Computed values

Calculations on CHCCHC on the (0001) surface of ruthenium with RPBE//rev-vdW-DF2 (remark: the same calculation in rev-vdW-DF2 missed its lab check) yield a formation energy (against CH4(g) and H2(g)) of 5.13 eV.
Calculations on SiH3SiH2 on (CH3)3CN-precovered Mo(110) (2.9 (CH3)3CN/nm²) (1.75 nm² cell) with RPBE//rev-vdW-DF2 (remark: the same calculation in rev-vdW-DF2 missed its lab check on clean surfaces; an adsorbed state may be short-lived) yield a formation energy (against SiH4(g) and H2(g)) of -0.84 eV.
Calculations on chlorine incorporated in place of oxygen in the amorphous InGaZnO4 network (at an O site originally bonded to Ga at 1.92 Å, Zn at 1.94 Å, Zn at 1.99 Å, Zn at 2.06 Å, Fermi level at the conduction band minimum, against ½Cl2 and ½O2) with DFT-HSE06 (remark: a learned potential made the glass; not checked against measurements; one site in one model) yield a formation energy (charge +1) of 1.68 eV and a formation energy (charge -1) of 4.05 eV.